Simulation summary

At the r2SCAN+rVV10 level, a free-standing (101) film of 8 cation layers cut from polar orthorhombic (Pca21) Hf0.5Zr0.5O2 (polar axis c, Hf and Zr in alternate planes, with 1 × (F⁻ added on the positive face and O replaced by F on the negative face) per 37 Å² cell) (remark: not checked against measurements; the k-mesh can miss a band edge) shows a χ (bulk CBM, P⁺ surface) of 2.53 eV and an EA (bulk band edge, negative polar face) of 3.04 eV.
At the one-shot HSE06 on r2SCAN+rVV10 orbitals and geometries level, a free-standing ZrO2 slab (parent phase: polar orthorhombic Pca21, orientation: (011), cation layers: 8) (P ∥ c, 1×2 cell, 1 O²⁻ moved (P− face → P+ face) per 76 Å²) (remark: not checked against measurements; the k-mesh can miss a band edge) shows a χ (bulk CBM, P⁺ surface) of 1.42 eV and an EA (bulk band edge, negative polar face) of 1.65 eV.
According to r2SCAN+rVV10, a free-standing (100) film of 6 cation layers cut from antipolar orthorhombic (Pbca) HfO2 (indexed on a 10.0 × 5.2 × 5.0 Å cell, with 2 HCl taken up on each face per 26 Å² cell) (remark: not checked against measurements; sensitive to the arrangement of H; the k-mesh can miss a band edge) has an Eea relative to the bulk conduction-band edge (mean of both sides) of 3.96 eV.